DFT results

At the ωB97M-V/SMD//B3LYP-D4 with 12 explicit outer waters level, [Cu(NH3)2(H2O)4]3+ (solvent: water) (octahedral, triplet) shows a summed IAO partial charge of the outer waters of 0.82 e.